Pb4Sn2SeSTe4 [Cm] was studied in PET-OMat-S (machine-learned potential) (remark: doubtful: this method may have relaxed the cell to another structure than the given one), where its alloy formation enthalpy from the P3m1 parent compounds Pb₂SnSeTe₂ and Pb₂SnSTe₂ equals 0.582 meV atom⁻¹.